Compound & Symmetry & Functional & Remark & Formation energy referenced to the P21/m phases of AgAuS and AgAuSe [meV atom⁻¹] \\
\hline
Ag4Au4S3Se & Cm & HSE & doubtful: the cell and its end members may not have kept one structure & 2.499 \\